formula & symmetry & theory & calculated least direct gap [eV] \\
\hline
Hg$_3$S$_4$Tl$_2$ & C2 & optB88-vdW & 1.26 \\
K3Tl7Cl10 & Cm & HSE06 & 3.72 \\